1T-SnSe2 (monolayer, free-standing), defect: Pt adatom / rev-vdW-DF2 (remark: the adatom has sunk in, nearly as a split interstitial; such values missed their lab check) / transition level ε(+/2+) measured from the VBM -0.29 eV / transition level ε(+/2+) measured down from the CBM 1.00 eV / vacuum-referenced (+2/+1) charge transition level -6.46 eV / transition level ε(0/+) measured from the VBM 0.13 eV / transition level ε(0/+) measured down from the CBM 0.58 eV / vacuum-referenced (+1/0) charge transition level -6.04 eV
zinc-blende InP (space group No. 216), (V_In–S_P) defect complex, minimum-energy configuration at every charge state / DFT-HSE06 / transition level ε(2-/-) measured from the VBM 0.70 eV / linear pressure coefficient of ε(-1/-2) − E_VBM -32 meV/GPa / pressure coefficient of the (-1/-2) transition level relative to the conduction band, as depth below the CBM 121 meV/GPa
Bi3SbTe6 (space group No. 166), Br_Te defect, ordered-alloy cell, site 3a, Bi coordination number 6, mean interatomic distance to these Bi atoms 3.26 Å / r2SCAN+rVV10 with HSE06 band edges + a hydrogenic model with r2SCAN's band mass (remark: spin-orbit coupling matters here, and is left out; this method missed its lab check) / transition level ε(0/+) measured from the VBM 0.70 eV / transition level ε(0/+) measured down from the CBM 0.00 eV
4H-SiC (space group No. 186), (O_i–C_i) defect complex, total spin moment of 1 μB in the -1 charge state and 0 μB in the -2 charge state / DD-r2SCAN / transition level ε(2-/-) measured from the VBM 3.15 eV / transition level ε(2-/-) measured down from the CBM 0.35 eV
interstitial Rh atom in organosilicate glass (SiCOH) with 25% CH2 bridges, energetically preferred site of each cell, arithmetic mean over cells / DD-PBE0 on r2SCAN geometries (remark: not checked against measurements; the glass is a bond-switching model) / transition level ε(-/0) measured from the VBM 5.80 eV
wurtzite GaN (space group No. 186), (Mg_Ga–Cd_Ga) defect complex, total spin moment of 1 μB in the -1 charge state and 0 μB in the -2 charge state / DFT-r2SCAN (remark: the pair isn't bound at some charges; this method missed its lab check) / transition level ε(2-/-) measured from the VBM 0.76 eV / transition level ε(2-/-) measured down from the CBM 1.60 eV
α-quartz SiO2, (Zr_Si–Zr_Si) defect complex, spin state with total moment 0 μB for defect charge 0 and 1 μB for defect charge -1, metastable form of the defect at charge -1 / DFT-HSE06 (remark: the same atoms are lower as another defect; the pair isn't bound at some charges) / transition level ε(-/0) measured from the VBM 7.53 eV / transition level ε(-/0) measured down from the CBM 0.29 eV
single Ni adatom on 4% biaxially tensile-strained freestanding monolayer 2H-MoS2 / dielectric-dependent range-separated hybrid r2SCAN (remark: such values missed their lab check) / transition level ε(0/+) measured from the VBM 0.30 eV / transition level ε(0/+) measured down from the CBM 1.46 eV / vacuum-referenced (+1/0) charge transition level -6.06 eV